Simulation summary

Formula  Method  Remark  Result
Pm-3m Pd3Sn(100) on Pm-3m KMnF3(100)  r2SCAN+rVV10  this method failed a lab check: work of separation  interface separation energy 1.05 J/m²
InAs(100) [F-43m]/PbS(100) [Fm-3m]  r2SCAN+rVV10  -  interface separation energy 0.686 J/m²; shortest interfacial contact distance 2.63 Å; interfacial dipole energy 0.451 eV
MnAs(10-10) [P63/mmc]/Ni3S2(10-11) [R32], fit 2  r2SCAN+rVV10  -  interface separation energy 1.00 J/m²; shortest interfacial contact distance 2.29 Å; work function of MnAs minus that of Ni3S2 0.199 eV
CrCl3(0001) [R-3]/ZrSe2(0001) [P-3m1]  r2SCAN+rVV10  -  interface separation energy 0.223 J/m²; shortest interfacial contact distance 3.48 Å; interfacial dipole energy -0.0488 eV
TlBiS2(10-14) [R-3m]/BaSnO3(110) [Pm-3m]  r2SCAN+rVV10  -  interface separation energy 0.890 J/m²; shortest interfacial contact distance 2.17 Å; interfacial dipole energy -0.137 eV
BaPdS2(010) [Cmcm]/GaAs(110) [F-43m]  r2SCAN+rVV10  -  interface separation energy 0.536 J/m²; shortest interfacial contact distance 2.46 Å; interfacial dipole energy -1.96 eV
SrIn2O4(100) [Pnma]/MoSe2(0001) [P63/mmc]  r2SCAN+rVV10  -  interface separation energy 0.601 J/m²; shortest interfacial contact distance 2.73 Å; interfacial dipole energy 0.525 eV
Pd2Si(10-10) [P-62m]/Cu(111) [Fm-3m], fit 3  r2SCAN+rVV10  -  interface separation energy 3.00 J/m²; shortest interfacial contact distance 2.33 Å; work function of Pd2Si minus that of Cu -0.204 eV
PbS(100) [Fm-3m]/Sb2Se3(100) [Pnma]  r2SCAN+rVV10  -  interface separation energy 0.292 J/m²; shortest interfacial contact distance 3.23 Å; interfacial dipole energy -0.00633 eV
I41/amd Sn(101) on R-3m Pt3Te4(0001)  r2SCAN+rVV10  -  interface separation energy 0.697 J/m²; shortest interfacial contact distance 2.99 Å; work function of Sn minus that of Pt3Te4 -0.632 eV
Hf5Ge3(0001) [P63/mcm]/Nb2AlC(0001) [P63/mmc]  r2SCAN+rVV10  -  interface separation energy 4.27 J/m²; shortest interfacial contact distance 2.70 Å; work function of Hf5Ge3 minus that of Nb2AlC -0.576 eV
Fm-3m TaC(100) on P2/c ScTaO4(010)  r2SCAN+rVV10  this method failed a lab check: work of separation  interface separation energy 1.13 J/m²
Rh(100) [Fm-3m]/NiGe(011) [Pnma]  r2SCAN+rVV10  -  interface separation energy 3.66 J/m²; shortest interfacial contact distance 2.30 Å; work function of Rh minus that of NiGe 0.395 eV
YInO3(11-20) [P63cm]/GaAs(110) [F-43m]  r2SCAN+rVV10  -  interface separation energy 0.937 J/m²; shortest interfacial contact distance 1.88 Å; interfacial dipole energy -0.854 eV
InP(110) [F-43m]/BaS(100) [Fm-3m]  r2SCAN+rVV10  -  interface separation energy 0.421 J/m²; shortest interfacial contact distance 2.59 Å; interfacial dipole energy 1.58 eV
PtGe(001) [Pnma]/TiSi2(111) [Fddd]  r2SCAN+rVV10  -  interface separation energy 2.48 J/m²; shortest interfacial contact distance 2.31 Å; work function of PtGe minus that of TiSi2 0.155 eV
MoTe2(0001) [P63/mmc]/CuGaS2(101) [I-42d]  r2SCAN+rVV10  -  interface separation energy 0.296 J/m²; shortest interfacial contact distance 2.62 Å; interfacial dipole energy -0.558 eV
P63mc CdSe(10-10) on Pnma PbBi2S4(100)  r2SCAN+rVV10  -  interface separation energy 0.446 J/m²; shortest interfacial contact distance 2.57 Å; interfacial dipole energy 0.674 eV
ZnGa2O4(111) [Fd-3m]/CsAgO(100) [I4/m]  r2SCAN+rVV10  -  interface separation energy 1.39 J/m²; shortest interfacial contact distance 1.77 Å; interfacial dipole energy 2.24 eV
VNi3(101) [I4/mmm]/Ru(10-10) [P63/mmc]  r2SCAN+rVV10  -  interface separation energy 5.63 J/m²; shortest interfacial contact distance 2.23 Å; work function of VNi3 minus that of Ru -1.25 eV
Fm-3m Th(111) on P6/mmm ThNi2(0001)  r2SCAN+rVV10  -  interface separation energy 4.04 J/m²; shortest interfacial contact distance 2.68 Å; work function of Th minus that of ThNi2 -0.925 eV
Ti2AlC(0001) [P63/mmc]/HfO2(101) [P42/nmc], fit 2  r2SCAN+rVV10  this method failed a lab check: work of separation  interface separation energy 2.49 J/m²
P-3m1 CaMg2N2(0001) on Fd-3m Ge(111), fit 2  r2SCAN+rVV10  -  interface separation energy 1.13 J/m²; shortest interfacial contact distance 1.88 Å; interfacial dipole energy -1.96 eV
P63mc GaN(11-20) on P42/nmc ZrO2(100)  r2SCAN+rVV10  -  interface separation energy 1.33 J/m²; shortest interfacial contact distance 1.89 Å; interfacial dipole energy 1.38 eV
MgAl2C2(10-11) [P-3m1]/ZnS(110) [F-43m]  r2SCAN+rVV10  -  interface separation energy 0.740 J/m²; shortest interfacial contact distance 2.08 Å; interfacial dipole energy -1.30 eV
In(101) [I4/mmm]/Ti(0001) [P63/mmc], fit 2  r2SCAN+rVV10  -  interface separation energy 2.51 J/m²; shortest interfacial contact distance 2.79 Å; work function of In minus that of Ti -0.791 eV
BaSe(100) [Fm-3m]/SnS2(0001) [P-3m1]  r2SCAN+rVV10  -  interface separation energy 0.375 J/m²; shortest interfacial contact distance 3.43 Å; interfacial dipole energy -0.761 eV
ThOS(001) [P4/nmm]/LaOCl(001) [P4/nmm]  r2SCAN+rVV10  -  interface separation energy 1.12 J/m²; shortest interfacial contact distance 2.94 Å; interfacial dipole energy 0.160 eV
R32 Ni3S2(10-11) on Fm-3m Cu(100), fit 3  r2SCAN+rVV10  -  interface separation energy 2.05 J/m²; shortest interfacial contact distance 2.23 Å; work function of Ni3S2 minus that of Cu 0.109 eV
TaNi2(001) [I4/mmm]/Hf5Te4(110) [I4/m]  r2SCAN+rVV10  -  interface separation energy 2.30 J/m²; shortest interfacial contact distance 2.50 Å; work function of TaNi2 minus that of Hf5Te4 1.69 eV
Ima2 Ca2Al2O5(010) on Pnma YAlO3(100)  r2SCAN+rVV10  -  interface separation energy 3.19 J/m²; shortest interfacial contact distance 1.75 Å; interfacial dipole energy 0.102 eV
CaO(100) [Fm-3m]/Al2O3(0001) [R-3c]  r2SCAN+rVV10  -  interface separation energy 1.84 J/m²; shortest interfacial contact distance 1.77 Å; interfacial dipole energy -0.376 eV